DFT results

Ca3PbSe4 (space group Pmmm) | HSEsol | energy of formation -1.82 eV per atom
Mn5Co6Ga (space group Cmmm) | r²SCAN | bulk modulus 202 GPa
beta-Ga2O3 (space group C2/m), wavelength: 589 | HSE06 with independent particles, at long wavelengths | long-wave refractive index by independent particles on HSE06's bands 1.83 | long-wave birefringence by independent particles on HSE06's bands 0.025 [expt.: refractive index 1.92 (at 589 nm)]
trigonal BaSi4O9 (space group #150) | HSE06 | calculated least direct gap 6.45 eV | calculated band gap with spin-orbit coupling 6.45 eV
orthorhombic neodymium antimonide (NdSb2) (space group #64), (201) face | r2SCAN+rVV10 (remark: perhaps lowered by a distortion) | surface energy 0.82 J/m²
Ca2Cu3Si5 (space group P-4m2) | r²SCAN | energy of formation -0.34 eV per atom
orthorhombic barium iridium oxide (Ba3IrO5) (space group #71) | r²SCAN (remark: the magnetic order is undecided) | largest atomic moment 0.25 μB | magnetisation 0.04 T | size of the spin polarisation at Fermi level 16 % | lead of parallel spins over the best other order 0.0 meV per magnetic atom
rhombohedral lanthanum silver oxide (LaAgO2) (space group #166) | r2SCANh, of the electrons alone, at long wavelengths | birefringence 0.059 | refractive index 2.056
monoclinic scandium vanadium oxide (ScV2O6) (space group #8), temperature: 300 | HSE06 (remark: without scattering by spins) | lattice thermal conductivity in its best direction at 300 K by the Boltzmann equation in HSE06 3.76 W/(m K) | mean lattice thermal conductivity with one isotope of each element at 300 K by the Boltzmann equation in HSE06 2.75 W/(m K) | lattice thermal conductivity along a at 300 K by the Boltzmann equation in HSE06 3.75 W/(m K) | lattice thermal conductivity along b at 300 K by the Boltzmann equation in HSE06 2.69 W/(m K) | lattice thermal conductivity along c at 300 K by the Boltzmann equation in HSE06 2.10 W/(m K)
hexagonal cadmium aluminum oxide (CdAl12O19) (space group #194) | DD-r2SCANH with spin-orbit coupling | excess of the least direct gap over the band gap by DD-r2SCANH 0.00 eV
tetragonal Cd2SnGeP4 (space group #82) | r2SCAN+rVV10 | energy of formation -0.16 eV per atom
ZrRu6P4 (space group P-6m2) | G0W0@r2SCAN | lifetime of electrons at 2 eV by G0W0 8.9 fs | inelastic mean free path of electrons at 2 eV by G0W0 1.7 nm | inelastic mean free path of electrons at 5 eV by G0W0 0.6 nm | lifetime of holes at 2 eV by G0W0 5.5 fs | inelastic mean free path of holes at 2 eV by G0W0 0.9 nm
spinel HgIn2S4, (311) face | r2SCAN+rVV10 | surface energy 0.63 J/m²
orthorhombic calcium titanium oxide (CaTi2O5) (space group #59) | r2SCAN+rVV10 | net moment 0.00 μB per atom
orthorhombic calcium cadmium oxide (Ca3CdO4) (space group #65) | r2SCAN+rVV10 | calculated Kane energy of the transition across the least direct gap 3.32 eV
arsenopyrite-type RuAsS | a model fitted to full electron-phonon transport (PBEsol, on bands fitted to HSE06's, with spin-orbit coupling) | best power factor with holes, as a mean over directions, by a model fitted to full matrix elements 20 μW/(cm K²)
orthorhombic Li2FeSiO4 (space group #31) | r²SCAN (remark: without scattering by spins) | lattice thermal conductivity along a at 300 K by the Boltzmann equation in r2SCAN 13.29 W/(m K) | lattice thermal conductivity along b at 300 K by the Boltzmann equation in r2SCAN 7.39 W/(m K) | lattice thermal conductivity along c at 300 K by the Boltzmann equation in r2SCAN 8.61 W/(m K) | mean lattice thermal conductivity with one isotope of each element at 300 K by the Boltzmann equation in r2SCAN 9.84 W/(m K) | lattice thermal conductivity in its best direction at 300 K by the Boltzmann equation in r2SCAN 13.29 W/(m K)
tetragonal BeCdGe2As4 (space group #82) | evGW0 from r2SCAN | least direct gap by evGW0 1.26 eV
triclinic Ge2Te3 (space group #2) | r2SCAN+rVV10 | volume 34.7 Å³ per atom
Y3GaO6 (space group Cmc21) | r2SCAN0 (remark: without LO-TO splitting) | top optical phonon 704 cm⁻¹
orthorhombic cesium bromide (CsBr3) (space group #62) | DD-RSH-CAM with spin-orbit coupling | calculated excess of the least direct gap over the band gap by DD-RSH-CAM 0.06 eV
antiperovskite La3AlN (space group #221) | r²SCAN | density 5.73 g/cm³ | energy above competing phases -65 meV/atom | cohesive energy 4.92 eV/atom | states at Fermi level 0.46 per eV per atom
tetragonal DyB2C2 (space group #127), (112) face | GGA-PBEsol | surface energy 2.00 J/m²
monoclinic calcium aluminum oxide (Ca6Al2O) (space group #12) | r²SCAN | volume 26.6 Å³ per atom
Ba6Rh2Ag (space group C2/m) | r2SCAN+rVV10 (remark: the magnetic order is undecided) | net moment 0.04 μB per atom
triclinic In(SeO3)(OH) (space group #2) | HSE06 | net moment 0.00 μB per atom
hexagonal aluminum sulfide (AlS) (space group #194) | AMSET without the carriers' screening of phonons (r2SCAN's bands fitted to HSE06's, with spin-orbit coupling) | share of polar phonons in the pure crystal's scattering of holes at 600 K 67 % | ratio of the best axis's peak power factor with holes at 600 K by AMSET to the worst axis's at that doping 5.0 | peak power factor with holes at 600 K by AMSET along the best axis 16.3 μW/(cm K²) | conductivity with 10¹⁹ holes per cm³ at 600 K by AMSET 15 S/cm | mobility with 10¹⁹ holes per cm³ at 600 K by AMSET 9 cm²/(V s)
orthorhombic strontium iron oxide (Sr3Fe2O5) (space group #71) | r2SCAN+U | free path beyond which half of the heat is carried at 300 K by the Boltzmann equation in r2SCAN+U 21.5 nm | share of the heat-carrying phonons' scattering that is by four-phonon collisions at 300 K by the Boltzmann equation in r2SCAN+U 6.9 %
orthorhombic yttrium zinc sulfide (Y2ZnS4) (space group #62) | r²SCAN | energy of formation -1.98 eV per atom
karrooite (MgTi2O5) (space group #63) | r2SCAN+U | net moment 0.00 μB per atom
monoclinic barium bismuth oxide (Ba2Bi2O5) (space group #14) | derived from AMSET without the carriers' screening of phonons (r2SCAN's bands fitted to HSE06's, with spin-orbit coupling), and from the phonons' Boltzmann equation (r2SCAN) | peak figure of merit with electrons at 900 K for the lattice scaled from 300 K 0.176
FeCo4Al (space group C2/m) | r2SCAN+rVV10 | volume 11.3 Å³ per atom